Computed values

the aqueous cleavage of the In-O bond of [In(OH)3-OSi(OH)3]⁻ (a cluster model of a silicate of In) by F⁻ (pathway with the entering group first bound to the metal, at 1 M etchant with 3 more explicit waters) was studied in ωB97M-V/SMD//B3LYP-D4 (remark: this method missed its lab check; the change with temperature is unreliable; continuum solvation is poor at so high a charge; the metal has fewer neighbors than in many solids, so may react far more easily than its film; the metal may hold too few waters; ωB97M-V's barriers on metals are below measured ones; forms with a further bridge, which can be much lower, were left out), where its Gibbs free energy barrier at 80 °C (largest rise from the reactants or any preceding minimum) equals 55.0 kJ mol⁻¹ and its log10 of the Eyring rate constant per bond (s⁻¹) at 80 °C and 1 M etchant equals 4.7.

Within r2SCAN with HSE06 band edges, a tantalum interstitial in wurtzite GaN (space group P63mc) (remark: a lower state may be missing; spin-orbit coupling matters here, and is left out; less sure for a partly filled d or f shell; the host's gap may be too narrow; the guest may have taken a host atom's site) is found to have a transition level ε(+/2+) measured from the VBM of 2.89 eV and a transition level ε(+/2+) measured down from the CBM of 0.33 eV.

Within r2SCAN+rVV10, the (001) surface of monoclinic (P21/c) ZrO2 (with water at a chemical potential of -1.5 eV from a free molecule's energy at 0 K, lowest termination found) (remark: not checked against measurements) is found to have a water coverage of 3.7 H2O per nm².

Within RPBE//r2SCAN+rVV10, the reaction Si* + F* + Ga(NMe2)3(g) → Si(NMe2)* + GaF(NMe2)2(g) at a top Si atom (originally bonded to 3 O and 1 F) on α-cristobalite SiO2(101) at a surface fluorine density of 4.9 nm⁻² (surface unit cell of 1.63 nm²) (remark: not checked against measurements) is found to have an energy of reaction for ligand uptake of 0.08 eV.

Within transition-state theory on ωB97M-V//r2SCAN+rVV10, the reaction Hf(NMe2)4 → HfC8H24N4(H)* (in which the surface's O-H bond parts, with what it took from the surface in brackets; Hf(NMe2)4 = tetrakis(dimethylamido)hafnium) at a full inhibitor layer of 1,2,4-triazole (bound by triazole + OH* → C2H2N3* + H2O; 4.2 per nm²), less one molecule per cell, on a-HfO2 slab with 6.7 surface OH per nm² (1.19 nm² supercell, gas pressure 10 Pa) (remark: not checked against measurements; one patch of a glass that a learned potential made; other bonds change too; the product can fall back, so it assumes a further step that takes 1 s; with estimated vibrations) is found to have a log10 of the net rate per site in s⁻¹ at 150 °C, ignoring competing reactions of 1.5, a log10 of the net rate per site in s⁻¹ at 250 °C, ignoring competing reactions of -2.7 and a log10 of the net rate per site in s⁻¹ at 350 °C, ignoring competing reactions of -5.6.

An O atom (bonded to 2 In and 2 Ga; 2.66 Å from the defect) at interstitial H (charge -1; as H on metal; nearest metals Ga at 1.8 Å, In at 2.0 Å, Ga at 2.9 Å, In at 2.9 Å and In at 3.0 Å) in amorphous InGaZnO4 was studied in LAK on r2SCAN geometries (remark: such values missed their lab check; a learned potential made the glass; usually not the lowest form at this charge), where its C_Q (e²qQ/h) of ¹⁷O equals 3.14 MHz.

The H-H pair (interstitial H) in Ru (space group P63/mmc) (96-site supercell, 3.47 Å apart, sharing 1 host neighbour, each H beside 6 Ru) was studied in RPBE on rescaled r2SCAN geometries (remark: not checked against measurements), where its binding energy Eb (positive values indicate an attractive interaction) equals -0.013 eV.

A Zn atom (bonded to 5 O; 2.60 Å from the defect) at an O vacancy holding two H (charge 0; as two H on metals; the missing O was bonded to 1 In, 1 Ga and 2 Zn; nearest metals Ga at 1.9 Å, Zn at 2.1 Å, Zn at 2.1 Å, In at 2.4 Å and Zn at 3.3 Å) in amorphous In-Ga-Zn-O (In:Ga:Zn = 2:1:3) was studied in LAK on r2SCAN geometries (remark: such values missed their lab check; a learned potential made the glass), where its ⁶⁷Zn quadrupolar coupling constant C_Q equals 32.2 MHz.